Ge4 Pt1 in P4/nbm, no. 125
functional: DFT-r2SCAN
main component V_zz of the EFG tensor at Pt: 8.70 ×10²¹ V/m²
platinum electric field gradient (EFG) asymmetry parameter: 0.00

Au1 Ba1 La1 Se2 Te1 in Cmcm, no. 63
functional: r2SCAN with spin–orbit coupling
intrinsic electron or hole concentration at 600 K: 1.7e+14 cm⁻³

Co7Ni2 in P-31m
functional: r2SCAN with spin–orbit coupling
magnetocrystalline anisotropy constant: 0.52 MJ/m³
E_MCA: 0.035 meV per magnetic atom
magnetocrystalline anisotropy field μ₀H_A: 0.76 T
κ (magnetic hardness): 0.47
theoretical (BH)_max: 587 kJ/m³

H1 O7 P2 Tl1 in P2_1/c, no. 14, electrons in the conduction band
functional: r2SCAN with spin–orbit coupling
Seebeck coefficient S at T = 900 K and doping concentration 1e+21 cm⁻³: -47 μV/K

Fe1 Sc2 Zr1 in Cmcm, no. 63
functional: r2SCAN with spin–orbit coupling
Sc orbital moment for magnetization along the b axis: 0.002 Bohr magnetons
Zr orbital moment for magnetization along the b axis: -0.010 Bohr magnetons
Fe orbital moment for magnetization along the b axis: 0.039 Bohr magnetons
μ_orb of Sc (spins ∥ a): 0.002 Bohr magnetons
μ_orb of Zr (spins ∥ a): -0.010 Bohr magnetons
μ_orb of Fe (spins ∥ a): 0.040 Bohr magnetons

film of Pm-3m ScRh3(100) on Cm B4C(010)
functional: r2SCAN+rVV10
shortest film–substrate distance: 1.97 Å
interfacial dipole: 0.04 eV

Au1 Ge4 Pd3 Sr2 in P-4m2, no. 115
functional: DFT-r2SCAN
main component V_zz of the EFG tensor at Au: 7.27 ×10²¹ V/m²
gold electric field gradient (EFG) asymmetry parameter: 0.00

magnesium cyanamide (MgCN2) in R-3m, no. 166, Ce_Mg
functional: r2SCAN with HSE06 band edges
trap level E_t − E_v (+/0): 3.71 eV
trap depth E_c − E_t (+/0): 1.37 eV
trap level E_t − E_v (0/−): 3.73 eV
trap depth E_c − E_t (0/−): 1.35 eV

Fe1 Mn1 Pd14 in P4/mmm, no. 123
functional: r2SCAN with spin–orbit coupling
magnetocrystalline anisotropy constant: -0.65 MJ/m³
E_MCA: -0.48 meV per magnetic atom

barium ditelluride (BaTe2) in I4/mcm, no. 140
functional: r2SCAN+rVV10 and r2SCAN
conduction-band polaron mass: 0.51 m0

VCr2Ir3 in Cmmm
functional: DFT-r2SCAN
Néel temperature: 773 K
T_MF: 1120 K
Curie–Weiss temperature: -521 K
magnon energy bandwidth: 303 meV
max. magnon speed: 92 km s⁻¹
smallest spin wave velocity: 53 km s⁻¹

P2/c ScNbO4(010) on top of R-3m Ge4As2Te7(0001)
functional: r2SCAN+rVV10 with HSE06 band edges
remark: this method missed its lab check
CBO (ScNbO4 − Ge4As2Te7): 1.43 eV

C1 Mn1 Zr1 in P-62m, no. 189
functional: r2SCAN with spin–orbit coupling
m_L(Zr) with spins along the c direction: -0.009 Bohr magnetons
m_L(Mn) with spins along the c direction: 0.004 Bohr magnetons
μ_orb of Zr (spins ∥ a): -0.008 Bohr magnetons
μ_orb of Mn (spins ∥ a): 0.002 Bohr magnetons

As3 Ge1 In1 Zn1 in Cm, no. 8
functional: HSE06 with spin–orbit coupling
S (undoped, third-best conducting axis, 300 K): -439 μV/K
S (undoped, third-best conducting axis, 600 K): -270 μV/K
S (undoped, third-best conducting axis, 900 K): -190 μV/K

Au1 In2 Mg1 in Cmcm, no. 63
functional: DFT-r2SCAN
main component V_zz of the EFG tensor at Au: 4.50 ×10²¹ V/m²
gold electric field gradient (EFG) asymmetry parameter: 0.55

monoclinic Bi2Te2O5(TeO3)2, hole-type charge carriers
functional: DFT-HSE06
remark: The holes are so heavy that they may hop rather than move in bands, which the calculation assumes
Seebeck coefficient S at T = 900 K and doping concentration 1e+18 cm⁻³: 780 μV/K
Seebeck coefficient S at T = 900 K and doping concentration 1e+19 cm⁻³: 581 μV/K
Seebeck coefficient S at T = 900 K and doping concentration 1e+20 cm⁻³: 383 μV/K
Seebeck coefficient S at T = 900 K and doping concentration 1e+21 cm⁻³: 187 μV/K

Cu3 Mo1 S4 in P-43m, no. 215
functional: DFT-HSE06
calculated electronic band gap: 0.3 eV

V2NiPt8 in Immm
functional: DFT-r2SCAN
Curie–Weiss temperature: 89 K

As1 Au1 Se1 in P2_1/c, no. 14
functional: r2SCAN+rVV10
main component V_zz of the EFG tensor at Au: 30.9 ×10²¹ V/m²
gold electric field gradient (EFG) asymmetry parameter: 0.54
Au quadrupolar coupling magnitude: 409 MHz
highest Au NQR frequency: 214 MHz

film of I4_1/amd Sn(100) on I4_1md NbAs(001)
functional: r2SCAN+rVV10
remark: the work of separation and contact potential missed their lab checks
ideal work of separation (W_sep): 1.16 J/m^2
ΔΦ (Sn relative to NbAs): -0.38 eV

Ge1 Se4 Sr3 in Pmm2, no. 25
functional: r2SCAN+rVV10 and r2SCAN
conduction-band polaron mass: 1.4 m0

Hf1 Mg1 Pt4 Si2 in Amm2, no. 38
functional: DFT-r2SCAN
Hf quadrupolar coupling magnitude: 800 MHz

As1 Mg2 P3 Si2 in C2, no. 5
functional: DFT-r2SCAN
rms displacement of As along the a axis at 298 K: 0.101 Å
root-mean-square displacement of arsenic atoms along b at 298 K: 0.085 Å
u_rms of As along c at 298 K: 0.087 Å
rms displacement of P along the a axis at 298 K: 0.089 Å
root-mean-square displacement of phosphorus atoms along b at 298 K: 0.086 Å
u_rms of P along c at 298 K: 0.085 Å

La2 Pt3 Rh1 Si4 in P-4m2, no. 115
functional: DFT-r2SCAN
bulk modulus B_0: 152 GPa

VWMnCo9 in R3m
functional: r2SCAN with spin–orbit coupling
m_L(W) with spins along the c direction: 0.038 Bohr magnetons
m_L(Mn) with spins along the c direction: 0.014 Bohr magnetons
μ_orb of W (spins ∥ a): 0.033 Bohr magnetons
μ_orb of Mn (spins ∥ a): 0.020 Bohr magnetons

2H-molybdenum disulphide in P6_3/mmc, no. 194, Nb_Mo-H_i complex
functional: DFT-HSE06
total magnetic moment in charge state 0: 0 Bohr magnetons

calcium scandate (CaSc2O4) in Fd-3m, no. 227, Cl_O, in the growth limit that most favours this defect
functional: r2SCAN with HSE06 band edges
remark: further charges may be stable
E_form (E_F at midgap): -0.64 eV

tetradymite-type Sb2Te2Se, 121Sb Mössbauer parameters
functional: r2SCAN+rVV10
Sb quadrupole interaction eQV_zz: 0.22 mm/s
main component V_zz of the EFG tensor at Sb: -0.51 ×10²¹ V/m²
antimony electric field gradient (EFG) asymmetry parameter: 0.00

magnesium diselenite (MgSe2O5) in Pbcn, no. 60, vanadium atom occupying a magnesium lattice site, in the growth limit that most favours this defect
functional: r2SCAN with HSE06 band edges
defect formation energy ΔH_D,q (q = +3, E_F = E_V): -1.73 eV
defect formation energy ΔH_D,q (q = +2, E_F = E_V): -1.76 eV
defect formation energy ΔH_D,q (q = +1, E_F = E_V): -0.82 eV
defect formation energy ΔH_D,q (q = 0, E_F = E_V): 1.91 eV
defect formation energy ΔH_D,q (q = -1, E_F = E_V): 5.63 eV
defect formation energy ΔH_D,q (q = -2, E_F = E_V): 8.73 eV

Au4 In1 Ti1 in Pmmm, no. 47
functional: DFT-r2SCAN
magnetic ordering (Curie) temperature: 64 K
T_MF: 143 K
magnon energy bandwidth: 198 meV

TlMnSbCl6 in P312
functional: r2SCAN with spin–orbit coupling
local orbital moment on Mn with [−0.30 0 1] as the spin quantisation axis: 0.005 Bohr magnetons
local orbital moment on Mn with [1 0 0.31] as the spin quantisation axis: 0.005 Bohr magnetons

IrBr2Cl2 in P2/m
functional: r2SCAN+rVV10
main component V_zz of the EFG tensor at Ir: -12.2 ×10²¹ V/m²
iridium electric field gradient (EFG) asymmetry parameter: 0.08
Ir quadrupolar coupling magnitude: 241 MHz
highest Ir NQR frequency: 120 MHz